rev-vdW-DF2 run on subsurface fluorine occupying an interstitial position in W(110), 1.8 F atoms/nm², most stable site up to 2.15 Å deep finished: F height above the topmost atoms of the clean surface = -0.59 Å, shortest F–W distance = 2.11 Å, net charge on fluorine (Bader partitioning) = -0.83 e
rev-vdW-DF2 run on subsurface fluorine occupying an interstitial position in Ir(111), the most weakly bound atom of an adsorbed layer of 5.2 F atoms/nm² (3 per cell), with the others left on the surface, most stable site 2.15 to 4.3 Å deep (remark: metastable, as a structure with a displaced host atom lies over 1 eV lower) finished: F height above the topmost atoms of the clean surface = -3.51 Å, shortest F–Ir distance = 1.99 Å, shortest distance from this fluorine atom to another fluorine atom of the layer = 6.47 Å, net charge on fluorine (Bader partitioning) = -0.62 e
rev-vdW-DF2 run on one F-for-Si substitution 0.6 Å deep in C54-type TiSi₂(111) with Si termination, axes a < b < c, F relaxes off the site (remark: the clean surface is partly reconstructed) finished: F height above the topmost atoms of the clean surface = -0.30 Å, displacement Δr of F from its nominal lattice site = 1.17 Å, shortest F–Ti distance = 2.00 Å, net charge on fluorine (Bader partitioning) = -0.77 e, maximum displacement of the host atoms = 0.28 Å